LaAlTa$_2$O$_8$ (space group Imm2, No. 44)
functional: r2SCAN meta-GGA
ρ: 6.897 g cm⁻³
⟨d$_{NN}$⟩: 1.910 Å
cell parameter a: 6.376 Å
unit-cell parameter b: 7.012 Å
cell length c: 7.063 Å
mean distance d$_{avg}$ of the 6 nearest atoms from the La site: 2.405 Å